DFT results

Within PBEsol, S_Se in trigonal Ag₃RbSe₂ in P3̄m1 (site fraction 1/12) is found to have a substitutional energy of -0.09 eV.

Within SCAN+rVV10, O_Cl (site 2 of 4) in monoclinic AlCl₄Ga in P2₁/c (site fraction 1/16) (remark: doubtful: it includes the strain energy of another functional's geometry) is found to have a substitutional energy of -0.25 eV.